[ωB97M-V/SMD//B3LYP-D4] second transition state in the aqueous cleavage of the Si-N bond of Si(OH)3-N(SiH3)2 (a cluster model of silicon nitride) by HF2⁻ with NH4⁺, 3 further explicit waters, etchant at 1 mol/L, its parts already together, associative path; at this point: H transfer: Wiberg bond order (WBO) of the silicon–nitrogen bond to the leaving group = 0.57, IAO charge on the central Si atom = 1.84 e, net atomic charge of the leaving N from IAO population analysis = -1.34 e
[ωB97M-V/SMD//B3LYP-D4] third transition state in the aqueous cleavage of the Si-N bond of SiF3-N(SiH3)2 (a cluster model of silicon nitride) by water (helped by ethylenediamine), 3 further explicit waters, etchant at 1 mol/L, associative path; at this point: Si-O forms and H transfer: Wiberg bond order (WBO) of the silicon–nitrogen bond to the leaving group = 0.68, IAO charge on the central Si atom = 1.93 e, net atomic charge of the leaving N from IAO population analysis = -1.32 e, Wiberg bond order of the Si–O bond being formed = 0.07
[ωB97M-V/SMD//B3LYP-D4] the intermediate in the aqueous cleavage of the Si-N bond of Si(OSiH3)2(OH)-NHSiH3 (a cluster model of silicon oxynitride) by acid hydrolysis with H3O⁺, 3 further explicit waters, etchant at 1 mol/L, associative path; at this point: adduct: Wiberg bond order (WBO) of the silicon–nitrogen bond to the leaving group = 0.44, IAO charge on the central Si atom = 1.86 e, net atomic charge of the leaving N from IAO population analysis = -0.93 e
[ωB97M-V/SMD//B3LYP-D4] second transition state (TS2) for breaking the Si-N bond of the Si3N4 model cluster Si(NHSiH3)3-NH2 with HCl in water, 3 further explicit waters, etchant at 1 mol/L, its parts already together, associative path; at this point: Si-N breaks: Wiberg bond order (WBO) of the silicon–nitrogen bond to the leaving group = 0.12, IAO charge on the central Si atom = 1.61 e, net atomic charge of the leaving N from IAO population analysis = -0.84 e